When a substitutional cadmium impurity at the indium site (Cd_In) in bixbyite indium sesquioxide (space group Ia-3, no. 206) (charge 0, spin 1/2, on the In site with 6 O at a mean 2.19 Å, about C2 symmetry, nucleus: In with 6 O at 2.13 to 2.24 Å, 2.24 Å from the atom with the most spin, mean of 2 alike) is calculated with DD-PBE0 on HSE06 geometries (remark: the sign means little, as η is near 1), the ¹¹⁵In nuclear quadrupole coupling constant is 98.9 MHz.